According to r²SCAN, PbInOsTh2 in P21/m has a volume of 27.7 Å3/atom.

At the r²SCAN level, In2Au3Ba8 in Cmmm shows an interband part of Im ε(ω) at a photon energy of 0.5 eV of 48, an interband part of Im ε(ω) at a photon energy of 0.75 eV of 30, an interband part of Im ε(ω) at a photon energy of 1 eV of 21, an interband part of Im ε(ω) at a photon energy of 1.25 eV of 16, an interband part of Im ε(ω) at a photon energy of 1.5 eV of 11 and an interband part of Im ε(ω) at a photon energy of 2 eV of 5.8.